CdS (P42/mnm) | r²SCAN+rVV10 | average on-site IFC (Cd) 98 N/m | average on-site IFC (S) 125 N/m
Mg2CdZn2Se5 (Imm2) | r²SCAN+rVV10 | average on-site IFC (Mg) 103 N/m | average on-site IFC (Cd) 95 N/m | average on-site IFC (Zn) 96 N/m | average on-site IFC (Se) 125 N/m
LaRh(BO3)2 (R-3) | r2SCAN | average on-site IFC (La) 154 N/m | average on-site IFC (Rh) 513 N/m | average on-site IFC (B) 602 N/m | average on-site IFC (O) 332 N/m
KCoO2 (P4/nmm) | r²SCAN+U | average on-site IFC (K) 52 N/m | average on-site IFC (Co) 325 N/m | average on-site IFC (O) 175 N/m
GeMoO4 (I41md) | r²SCAN+U | average on-site IFC (Ge) 341 N/m | average on-site IFC (Mo) 478 N/m | average on-site IFC (O) 249 N/m
pyrite-type RuS2 (Pa-3) | r2SCAN | average on-site IFC (Ru) 323 N/m | average on-site IFC (S) 239 N/m
W3MoSe4S4 (P3m1) | r²SCAN+rVV10 | average on-site IFC (W) 408 N/m | average on-site IFC (Mo) 382 N/m | average on-site IFC (Se) 208 N/m | average on-site IFC (S) 216 N/m
BiSb3Te6 (Cm) | r²SCAN+rVV10 | average on-site IFC (Bi) 72 N/m | average on-site IFC (Sb) 67 N/m | average on-site IFC (Te) 66 N/m
Y3CuSnS7 (P63) | r2SCAN | average on-site IFC (Y) 109 N/m | average on-site IFC (Cu) 107 N/m | average on-site IFC (Sn) 242 N/m | average on-site IFC (S) 125 N/m
C8H8N2Na2O14U (P-1) | r²SCAN+U | average on-site IFC (Na) 49 N/m | average on-site IFC (U) 756 N/m | average on-site IFC (C) 806 N/m | average on-site IFC (O) 443 N/m | average on-site IFC (N) 644 N/m | average on-site IFC (H) 279 N/m
ZnCr2Te4 (Fd-3m) | r²SCAN+rVV10 | average on-site IFC (Zn) 79 N/m | average on-site IFC (Cr) 146 N/m | average on-site IFC (Te) 120 N/m
InAlS2 (C2/m) | r²SCAN+rVV10 | average on-site IFC (In) 61 N/m | average on-site IFC (Al) 222 N/m | average on-site IFC (S) 149 N/m
AgZnTe2 (I-42d) | r²SCAN+rVV10 | average on-site IFC (Ag) 72 N/m | average on-site IFC (Zn) 83 N/m | average on-site IFC (Te) 105 N/m
YScOSe2 (P4/nmm) | r2SCAN | average on-site IFC (Y) 199 N/m | average on-site IFC (Sc) 114 N/m | average on-site IFC (O) 191 N/m | average on-site IFC (Se) 92 N/m
La3B2N4 (Immm) | r2SCAN | average on-site IFC (La) 159 N/m | average on-site IFC (B) 359 N/m | average on-site IFC (N) 221 N/m
Mg2CoTa2O8 (C2/c) | r²SCAN+U | average on-site IFC (Mg) 183 N/m | average on-site IFC (Co) 155 N/m | average on-site IFC (Ta) 588 N/m | average on-site IFC (O) 237 N/m
Ni(BF4)2 (C2/c) | r²SCAN+U+rVV10 | average on-site IFC (Ni) 228 N/m | average on-site IFC (B) 589 N/m | average on-site IFC (F) 239 N/m
SrCu4Sn2 (I4/mcm) | r2SCAN | average on-site IFC (Sr) 62 N/m | average on-site IFC (Cu) 76 N/m | average on-site IFC (Sn) 122 N/m
NaMnF4 (P21/c) | r²SCAN+U | average on-site IFC (Na) 60 N/m | average on-site IFC (Mn) 419 N/m | average on-site IFC (F) 124 N/m
Tl2Hg3S4 (C2/c) | r²SCAN+rVV10 | average on-site IFC (Tl) 34 N/m | average on-site IFC (Hg) 106 N/m | average on-site IFC (S) 101 N/m
KBS2O8 (P4/ncc) | r2SCAN | average on-site IFC (K) 34 N/m | average on-site IFC (B) 486 N/m | average on-site IFC (S) 1284 N/m | average on-site IFC (O) 418 N/m
TaNiB2 (Pnma) | r2SCAN | average on-site IFC (Ta) 279 N/m | average on-site IFC (Ni) 238 N/m | average on-site IFC (B) 238 N/m
MoO(PO4) (Cc) | r²SCAN+U | average on-site IFC (Mo) 665 N/m | average on-site IFC (P) 968 N/m | average on-site IFC (O) 345 N/m
SrLa2O4 (Fd-3m) | r2SCAN | average on-site IFC (Sr) 102 N/m | average on-site IFC (La) 202 N/m | average on-site IFC (O) 104 N/m